Within r2SCAN meta-GGA, CaFe2SiP (space group I4mm) is found to have a volume of 14.6 Å³ per atom.